Simulation summary

crystal & space group & case & method & remark & result \\
\hline
gaseous WF3(NH2) & - & name: amidotrifluorotungsten & ωB97M-V//ωB97X-D3(BJ) & not checked against measurements; spin-contaminated & first VDE of the corresponding monoanion 1.79 eV \\
H2S adsorbed on GaN(0001), with H on three in four of the top Ga atoms & - & coverage 0.95 × 10¹⁴ cm⁻², molecular state & rev-vdW-DF2//r2SCAN+rVV10 & not checked against measurements; the slab has an unscreened polarization field & adsorbate binding energy E_b (more negative = stronger binding) -1.12 eV \\
zinc blende ZnSe & F-43m, cubic & point defect Mg_Zn, electrically neutral & GGA-PBEsol & - & separation between the magnesium atom and each of its 4 nearest selenium atoms 2.53 Å; Mg–Se bond-stretching force constant (4 nearest Se neighbours) 4.4 eV/Å² \\
orthorhombic Hf0.5Zr0.5O2 sandwiched between two TiN(111) electrodes with 5.6 extra O/nm² & - & O atom (bonded to 3 Ti at 2.09 to 2.40 Å and 2 Zr at 2.21 to 2.28 Å; 1.4 Å outside the electrode's outer plane that the polarization points away from) in a stack & r2SCAN ΔSCF & atoms' shifts narrowly missed their lab check; one small model of the interface; the oxide has a head-to-head domain wall; the shift's zero is unsure by a few tenths of an eV & O 1s core-electron binding-energy shift ΔE_b against the average of the orthorhombic Hf0.5Zr0.5O2 region 3–5.5 Å from the metal -0.46 eV \\
[Ge(C3H2O4)2(H2O)2] in aqueous solution & - & octahedral, singlet, ligand bound by 4 carboxyl O; ligand, in any protonation state: malonate & B3LYP-D4/C-PCM with no outer waters & - & smallest bond length r(Ge–O) to a ligand carboxyl group 1.855 Å; longest Ge–O(carboxyl) bond length 1.866 Å; Ge–O(H2O) bond length 2.006 Å \\
a-InGaZnO (In:Ga:Zn = 2:3:1) & - & Zn atom (bonded to 5 O; 3.86 Å from the defect) at an O vacancy holding one H (charge -1; as H on metal; the missing O was bonded to 1 In, 2 Ga and 1 Zn; nearest metals Zn at 1.5 Å, Ga at 1.8 Å, Ga at 2.1 Å, Zn at 2.6 Å and In at 3.6 Å) & LAK on r2SCAN geometries & such values missed their lab check; a learned potential made the glass; metals trap two of the electrons, and in HSE06 such forms are almost never as stable as charge +1; the sign means little, as η is near 1 & ⁶⁷Zn quadrupole coupling constant (C_Q) 18.8 MHz \\
In-Zn-O in the amorphous phase (In:Zn at. ratio 1:3) & - & Zn atom (bonded to 4 O; 2.58 Å from the defect) at interstitial H (charge -1; as H on metal; nearest metals Zn at 1.6 Å, Zn at 1.7 Å, Zn at 2.6 Å, Zn at 2.6 Å and Zn at 2.8 Å) & r²SCAN & such values missed their lab check; a learned potential made the glass; usually not the lowest form at this charge; includes a lasting rearrangement of the glass & ⁶⁷Zn quadrupole coupling constant (C_Q) -21.8 MHz; asymmetry parameter of the nuclear quadrupole interaction 0.89 \\
a-InGaZnO (In:Ga:Zn = 4:1:1) & - & In atom (bonded to 5 O; 3.89 Å from the defect) at an O vacancy holding two H (charge +2; as one H on metal and a hydroxyl; the missing O was bonded to 3 In and 1 Ga; nearest metals In at 2.2 Å, In at 2.2 Å, In at 2.3 Å, Ga at 2.4 Å and In at 3.1 Å) & r²SCAN & such values missed their lab check, which had only other elements; a learned potential made the glass & nuclear quadrupole interaction constant C_Q(¹¹⁵In) -111 MHz; asymmetry parameter of the nuclear quadrupole interaction 0.35 \\
N2 on S's site in free-standing monolayer 2H-MoS2 & - & - & HSE & the same atoms are lower as another defect; such values missed their lab check & transition level ε(1+/0) measured from the VBM 0.36 eV; transition level ε(1+/0) measured down from the CBM 1.86 eV; vacuum-aligned ε(+1/0) -6.01 eV; transition level ε(0/1-) measured from the VBM 1.94 eV; transition level ε(0/1-) measured down from the CBM 0.29 eV; vacuum-aligned ε(0/-1) -4.44 eV \\
silver cluster containing 6 atoms, supported on molybdenum(110) & - & putative global minimum, unreacted with the surface & r2SCAN+rVV10 & this method missed its lab check & energy gain per atom on clustering of isolated adatoms (positive if clustering is favourable) 0.19 eV; reaction energy for cluster(N) → cluster(N−1) + isolated adatom, all adsorbed 0.30 eV; excess energy per atom relative to the bulk metal -0.09 eV; E_b/n relative to isolated gas-phase atoms (positive = bound) 3.26 eV; energy cost of dividing into two surface-bound clusters with 4 and 2 atoms 0.46 eV; energy cost of dividing into two surface-bound clusters with 3 and 3 atoms 0.50 eV \\
Co1 Si1 & P213, cubic & free-standing 2.41 nm thick (100) film, 44 layers of atoms, each face ending in cobalt and silicon, cut 0.87 Å above the Co/Si layer beneath & PBEsol on rescaled r2SCAN geometries & functionals differ widely on its moments & largest local magnetic moment on any atom 0.00 μ_B \\
Rh thermal ALD on Rh(111) with Rh(Me-amd)(CO)2 as precursor, O2 as first co-reactant and CH3OH as second co-reactant & - & doses: 10 Pa for 2 s then 100 Pa for 10 s then 100 Pa for 10 s, with 5 s purges, Me-amd: N,N'-dimethylacetamidinate & a mean-field microkinetic model on RPBE//rev-vdW-DF2 (worse than guessing on published processes) & this model missed its lab check; the model has no sink for the precursor's carbon, so any that stays limits growth; the window has gaps & low-temperature edge of the ALD window for temperatures scanned from 50 to 400 °C 75 °C \\
SiMe3Cl adsorbed on fluorinated monoclinic ZrO2(-111), with 18.0 F per nm² & - & coverage 0.75 × 10¹⁴ cm⁻², molecular state & r2SCAN+rVV10 & the surface is metastable, as it has a lower form; a bond of the surface opens & surface preparation energy (distortion to the adsorption geometry) 0.29 eV; E_def(adsorbate) 0.06 eV; adsorbate-surface interaction energy relative to the deformed fragments -0.99 eV; E_c^nl contribution to E_ads -0.38 eV \\
silicon (100) surface in the 2×1 reconstruction with one hydrogen atom bonded to each dimer atom & - & surface Si atom (bonded to 3 Si, and to Hf of the adsorbate; 0.2 Å above the adsorbate-free surface's top heavy atom) beside the adsorbed product of the step Si-H* + Hf(MeCp)2Me(OMe) → Si-Hf(MeCp)2(OMe)* + CH4, θ = 0.85 nm⁻² & HSE06 ΔSCF on r2SCAN+rVV10 geometries & its lab check passed, but had no case like this; the product may have lower forms & Si 2p3/2 core-electron binding energy (CEBE) from the adsorbate-free substrate's vacuum level on a scale anchored to one measured line 103.65 eV; ΔE_B(Si 2p3/2) relative to the substrate line -0.27 eV \\
Ru(0001)-(2×2) with 0.25 ML of O in hcp sites & - & surface Ru atom (bonded to H, O and 9 Ru; 1.1 Å below the adsorbate-free surface's top heavy atom; one of 2 alike) beside reacted H2Se (split into HSe (on Ru) and H (on Ru)), θ = 0.99 nm⁻² & PBEsol ΔSCF on r2SCAN+rVV10 geometries & its lab check passed, but had no case like this; other products may be lower & Fermi-referenced Ru 3d5/2 XPS binding energy calibrated to a single measured peak 280.04 eV; ΔE_B(Ru 3d5/2) relative to the substrate line 0.04 eV \\
amorphous MoO3 with 4.1 OH per nm² (a model of molybdenum's native oxide) & - & MoO2Cl2 adsorbed on a full inhibitor layer of aniline (bound by aniline + OH* → C6H6N* + H2O; 2.7 per nm²), 1.46 nm² cell, gas at 10 Pa & transition-state theory on optB88-vdW//r2SCAN+rVV10 & not checked against measurements; one patch of a glass that a learned potential made; with estimated vibrations & log10(θ) at adsorption-desorption equilibrium for the intact molecule, 400 °C, reactions ignored -7.3 \\
gas-phase reaction PdMe2(cod) → PdMe2 + cod & - & cod: 1,5-cyclooctadiene & a collision-limit estimate on PBE0-D3(BJ) & not checked against measurements & upper limit of log10 k∞ (k∞ in s⁻¹) at 200 °C 2.4; upper limit of log10 k∞ (k∞ in s⁻¹) at 300 °C 5.4; upper limit of log10 k∞ (k∞ in s⁻¹) at 400 °C 7.4 \\
single gas-phase pair of neutral Si and Pt atoms & - & lowest state found, E(AB) − E(A) − E(B) & scalar-relativistic ωB97M-V & not checked against measurements & interatomic potential at 0.6 Å 864.2 eV; interatomic potential at 0.7 Å 511.0 eV; interatomic potential at 0.8 Å 313.6 eV \\
gas-phase dissociative electron attachment e⁻ + Rh(thd)(CO) → Rh(CO)⁻ + thd & - & thd: 2,2,6,6-tetramethyl-3,5-heptanedionato & PBE0-D3(BJ)//ωB97X-D3(BJ) & not checked against measurements & thermodynamic energy threshold E_thr at 0 K 2.34 eV \\
a-SiO2 with an OH site density of 4.1 sites/nm² & - & SiHCl3 adsorbed, surface cell area 1.45 nm² & ωB97M-V//r2SCAN+rVV10 & not checked against measurements; one patch of a glass that a learned potential made; the slab has a lower form & E_ads of the molecule (negative = bound) -0.68 eV \\
bare (111)-oriented aluminum surface & - & C atom (bonded to 3 H and C) of intact adsorbed EtSH, θ = 0.91 nm⁻² & PBEsol ΔSCF on r2SCAN+rVV10 geometries & its lab check passed, but had no case like this; the hole is probably overscreened in this small cell & Fermi-referenced C 1s XPS binding energy calibrated to a single measured peak 285.67 eV \\
gas-phase ion-pair formation e⁻ + nHexNH2 → NH2CH2CH2CH2CH2⁺ (rearranged) + C2H5⁻ + e⁻ & - & parent molecule: hexylamine & r2SCAN-D4//ωB97X-D3(BJ) & not checked against measurements & thermodynamic energy threshold E_thr at 0 K 9.02 eV \\
Cu (111), bare & - & reaction Hf(NEtMe)4 → Hf(NEtMe)3* + NEtMe* (Hf(NEtMe)4 = tetrakis(ethylmethylamido)hafnium), surface cell area 1.48 nm², p = 10 Pa & transition-state theory on rev-vdW-DF2//r2SCAN+rVV10 & this method missed its lab check on sticking probabilities; the product can fall back, so it assumes a further step that takes 1 s & lg(r_net / s⁻¹) per site, competing pathways excluded, T = 150 °C 0.9; lg(r_net / s⁻¹) per site, competing pathways excluded, T = 250 °C -2.5; lg(r_net / s⁻¹) per site, competing pathways excluded, T = 350 °C -4.7; lg(r_net / s⁻¹) per site, competing pathways excluded, T = 450 °C -6.3 \\
Ti(CH3NCH2)(N(CH3)2) on Al3Ti(110) terminated by aluminum & - & - & rev-vdW-DF2 & this method missed its lab check; the program warned about an electronic state & formation energy referenced to solid Ti and gas-phase CH4, NH3 and H2 1.62 eV \\